Computed values

DFT (PBE) run on Ti3MoCN in Imm2, -3% [010] uniaxial strain finished: mean atomic volume = 12.8 Å³/atom
DFT (LDA) run on InAl2Sb2As in P3m1, at 6 GPa finished: mean atomic volume = 25.7 Å³/atom